Calculated properties

compound; symmetry; system; method; result
AuAl; I4/mcm; -; DFT-PBEsol; average DOS within approximately ±0.4 eV of the Fermi level 0.276 states/eV per atom
KAgOsCl6; P312; Se_Cl, 1-in-18 replacement; HSEsol; "theoretical max. energy gap near EF 1.437 eV; net magnetic moment of the simulation cell (spin only) 5 Bohr magnetons; max. atomic spin moment ms 1.567 Bohr magnetons"